DFT results

We ran r2SCAN on a (0001) slab of C2 Nb3 (R-3c, no. 167) (film thickness 10.0 Å) and found that its WF is 4.74 eV.

When a (100) slab of Ba1 Ca1 O1 Sb2 Sr2 (I4mm, no. 107) (film thickness 12.3 Å) is calculated with mBEEF, the WF is 3.00 eV.

We ran rev-vdW-DF2 on a (101) slab of Fe1 Ti4 (I4/m, no. 87) (film thickness 11.0 Å) and found that its WF is 3.50 eV.

We ran optB88-vdW on the (11-20) surface of Ti3TaAl2C2 (P3m1) (6.1 Å film) and found that its WF is 3.51 eV.

We ran HSE06 on the (110) surface of C54 TiGe2 (Fddd) (4.3 Å film) (remark: doubtful) and found that its WF is 3.95 eV.

We ran PBEsol on a (110) slab of Co2 Ge1 Ti1 (Fm-3m, no. 225) (film thickness 8.2 Å) and found that its WF is 4.34 eV.

We ran PBEsol on a (100) slab of Ga5 Mn2 (P4/mbm, no. 127) (film thickness 13.0 Å) and found that its WF is 4.25 eV.

When a (110) slab of Ag1 Mg2 Y3 (P4/mmm, no. 123) (film thickness 10.4 Å) is calculated with r2SCAN, the WF is 3.61 eV.

When a (11-20) slab of Au1 Co1 In3 (P3m1, no. 156) (film thickness 4.5 Å) is calculated with r2SCAN, the WF is 4.26 eV.

When a (100) slab of Ca2 Zn3 (Immm, no. 71) (film thickness 8.8 Å) is calculated with r2SCAN, the WF is 3.10 eV.

We ran r2SCAN on a (110) slab of Ga1 In1 Ir2 (P4/mmm, no. 123) (film thickness 12.6 Å) and found that its WF is 4.87 eV.

We ran HSE06 on the (010) surface of V4Rh (C2/m) (8.3 Å film) and found that its WF is 4.47 eV.

When a (001) slab of Ba1 Bi2 Sn1 (roughly 9 angstroms thick, using the ordered phase's crystallographic axes, outermost bismuth atoms replaced by antimony) is calculated with rMS-RPBEl, the WF is 3.45 eV.

When a (100) slab of As1 Cu1 O1 Th1 (P4/nmm, no. 129) (film thickness 7.9 Å) is calculated with PBEsol, the WF is 3.22 eV.

We ran r2SCAN on a (110) slab of Ag1 Cu1 Sn1 (F-43m, no. 216) (film thickness 6.4 Å) and found that its WF is 4.41 eV.

We ran r²SCAN+SOC on the (101) surface of PtAl4Ge (P4/mmm) (10.3 Å film) (remark: doubtful) and found that its WF is 3.97 eV.

We ran PBEsol on a (10-10) slab of Al4 Ge2 La1 Ni1 (R-3m, no. 166) (film thickness 4.7 Å) and found that its WF is 4.38 eV.

We ran r²SCAN+SOC on a (100) slab of Ge1 In4 S3 (Pmmn, no. 59) (film thickness 8.3 Å) and found that its WF is 4.03 eV.

We ran PBEsol on the (010) surface of Ag3Cu4 (Cm) (6.9 Å film) and found that its WF is 4.33 eV.

We ran LDA on the (110) surface of MnCu2In (Fm-3m) (8.6 Å film) and found that its WF is 4.63 eV.

When a (100) slab of Ag5 Sn1 (Cmmm, no. 65) (film thickness 4.2 Å) is calculated with r2SCAN, the WF is 4.12 eV.

We ran HISS on a (110) slab of Co1 Cu3 Sc4 (P4/mmm, no. 123) (film thickness 4.5 Å) and found that its WF is 3.51 eV.

We ran optB88-vdW on the (010) surface of Y3Pt2PdIn2Sn (Amm2) (6.6 Å film) and found that its WF is 3.09 eV.

We ran PBEsol on the (110) surface of TaIr (P4/mmm) (10.1 Å film) and found that its WF is 4.72 eV.

When a (101) slab of triuranium silicide (U3Si) (I4/mcm, no. 140) (film thickness 9.7 Å) is calculated with PBEsol+SOC, the WF is 3.68 eV.

When a (001) slab of Ni1 Pt2 (I41/amd, no. 141) (film thickness 17.1 Å) is calculated with r²SCAN+rVV10, the WF is 5.50 eV.

When a (001) film of IrRh2 (about 11 Å thick, with Ni for the outermost Ir) is calculated with PBEsol, the WF is 5.09 eV.

We ran r2SCAN on a (10-10) slab of Co1 Ni2 Ru1 (R-3m, no. 166) (film thickness 5.9 Å) (remark: doubtful) and found that its WF is 4.66 eV.

We ran HSEsol on a (001) film of DyTiGe (about 8 Å thick, with Sc for the outermost Dy) (remark: doubtful) and found that its WF is 3.02 eV.

We ran PBEsol on a (100) slab of Ba1 Ge2 Mn2 (I4/mmm, no. 139) (film thickness 8.1 Å) and found that its WF is 3.45 eV.

We ran rev-vdW-DF2 on the (001) surface of Pd5Ag2 (C2/c) (3.6 Å film) (remark: doubtful) and found that its WF is 4.87 eV.

When a (11-20) slab of As1 Mn2 Sb1 (P-6m2, no. 187) (film thickness 5.6 Å) is calculated with PBEsol, the WF is 4.52 eV.